Simulation summary

| crystal | space group | case | functional | remark | result |
|---|---|---|---|---|---|
| (10-10) Pd<sub>3</sub>PtTe<sub>8</sub> surface | P-3m1 | 7.0 Å thick | r²SCAN | - | surface energy 0.3 J/m2 |
| Au<sub>4</sub>GaLa<sub>2</sub>Si<sub>3</sub> | P-4m2 | substitutional Ge on the Si site (GeSi) (4-fold site), site fraction 1/12 | HSE06 | - | substitution energy -0.1 eV |
| AuC<sub>16</sub>Si<sub>15</sub> | Cm | - | r2SCAN+rVV10 | - | theoretical widest gap near the Fermi level 1.539 eV; theoretical gap between filled and empty levels 0.263 eV |
| F<sub>6</sub>Mn<sub>2</sub>Sr | P-31m | - | PET-OMat-S (machine-learned potential) | without LO-TO splitting | highest zone-center phonon 401 cm-1 |
| NbRu<sub>6</sub>Ta<sub>2</sub>Ti<sub>3</sub> | P4mm | - | HSE06 | - | density of states within about 0.4 eV of the Fermi level 0.692 states/eV per atom |
| MnP-type PtGe | Pnma | (110) surface, 7.8 Å film | WC | doubtful: it includes the strain energy of another functional's geometry | surface energy 1.5 J/m2 |
| BiP<sub>2</sub>Sr<sub>4</sub> | I-42d | - | PBEsol | - | bulk modulus 36 GPa |
| La2Ni3IrSn4 | P-4m2 | neutral La vacancy, 30-atom cell, from the pure elements | HSE06 | doubtful: it includes the strain energy of another functional's geometry | formation energy 4.6 eV |
| CHf<sub>4</sub>O<sub>2</sub>Zr<sub>2</sub> | C2/m | - | PBEsol | - | volume 15 Å³/atom |
| Co2ZnSi | - | (110) film, about 11 Å thick (on the ordered crystal's own axes), with Ir for the outermost Co | HSE06 | - | density of states within about 0.2 eV of the Fermi level 0.303 states/eV per atom |
| MnCo2Se6 | C2/m | sheet, 2 layers | LDA | - | work function 5.3 eV |
| Mo<sub>12</sub>PbSn<sub>3</sub> | Fm-3 | - | PET-OMat-S (machine-learned potential) | - | shear modulus (Hill average) 97.19 GPa; Young's modulus (Hill average) 251.4 GPa; highest zone-centre vibration of the computed cell 250.7 cm⁻¹; energy of mixing from Mo3Sn and Mo3Pb in the Pm-3n structure 0.814 meV/atom; Poisson's ratio (Hill average) 0.293; longitudinal speed of sound in a polycrystal 5.602 km/s |
| Ag<sub>6</sub>Pd<sub>2</sub>Pt | C2/m | substitutional Au on the Ag site (AuAg) (next to 8 Ag, 1 Pd and 3 Pt), 16.7% Au-doped | PBEsol | - | density of states within about 0.4 eV of the Fermi level 0.351 states/eV per atom |
| GaGeSnY<sub>2</sub> | P2<sub>1</sub>/m | neutral Y vacancy (VY), 30-atom supercell, referenced to the pure elements | rev-vdW-DF2 | doubtful: it includes the strain energy of another functional's geometry | formation energy 3.6 eV |
| Br<sub>4</sub>Cs<sub>3</sub>Rb | I4/mmm | neutral interstitial O atom (O<sub>i</sub>), 32-atom supercell, referenced to the pure elements | PBEsol | - | formation energy 1.0 eV |
| CaIrNiP<sub>2</sub> | I-4m2 | - | optB88-vdW | - | formation energy -0.8 eV/atom |
| ordered CdS₀.₂Se₀.₂Te₀.₆(010) surface | No. 8 | 4.4 Å slab | HSE06 | - | ionization potential 6.1 eV |
| (110) Bi<sub>4</sub>SY<sub>5</sub> surface | I4/m | 13.6 Å thick | HSEsol | doubtful | density of states within about 0.2 eV of the Fermi level 0.228 states/eV per atom |
| CoNbTe<sub>2</sub> | Cmce | 2D form, 1 ML | PBEsol | - | work function 4.3 eV |
| Si<sub>2</sub>Zr | P2<sub>1</sub>/m | - | HSE06 | - | density of states within about 0.4 eV of the Fermi level 0.234 states/eV per atom |
| TaPd | P4/nmm | Ga substituting for Ta, 1 in 16 | HSE06 | - | density of states within about 0.4 eV of the Fermi level 0.358 states/eV per atom |
| Sc2VC2 | C2/c | - | PBEsol | - | volume 13 Å³/atom |
| La<sub>4</sub>O<sub>12</sub>Ti<sub>3</sub> | R-3 | substitutional Ba on the La site (BaLa) (6-fold site), site fraction 1/12 | PBEsol | - | substitution energy 3.9 eV |
| (001) F<sub>5</sub>Rb<sub>2</sub>Sb surface | Cmcm | 16.9 Å thick | HSE06 | - | ionization potential 6.5 eV |
| B<sub>4</sub>MoNbTa<sub>2</sub> | Amm2 | neutral B vacancy (VB) (site 1 of 3), 24-atom supercell, referenced to the pure elements | r2SCAN+SOC | - | formation energy 2.3 eV |
| Ti3Hf2C2N3 | Imm2 | neutral C vacancy (next to 2 Hf and 4 Ti), 50-atom cell | r²SCAN | - | mean outward shift of the defect site's first shell of neighbours 0.099 Å; largest shift of a host atom 0.138 Å |
| AlNi<sub>5</sub> | P-62m | - | PBEsol | - | elastic constant C13 127.2 GPa; elastic constant C33 384.9 GPa; elastic constant C44 70.11 GPa; largest spin moment on one atom 0.210 μB; Poisson's ratio (Hill average) 0.327; longitudinal speed of sound in a polycrystal 6.242 km/s |
| BaNi3 | R-3m | - | SevenNet-l3i5 (machine-learned potential) | without LO-TO splitting | highest zone-center phonon 283 cm-1 |
| Ag<sub>3</sub>In<sub>6</sub>Ni | P3m1 | - | PBEsol | - | density of states within about 0.4 eV of the Fermi level 0.357 states/eV per atom |
| (11-20) CsLaSTe surface | R3m | 8.9 Å thick | HSE06 | - | electron affinity 1.8 eV |
| Hf6FeNi | I4/mmm | - | PBEsol | - | lowest optical phonon at the zone centre (negative if imaginary) 78.29 cm⁻¹ |
| Co<sub>2</sub>NiSi<sub>5</sub>Ti | P3m1 | substitutional Nb on the Ti site (NbTi), site fraction 1/4 | MACE-MPA-0 (machine-learned potential) | - | substitution energy 0.7 eV |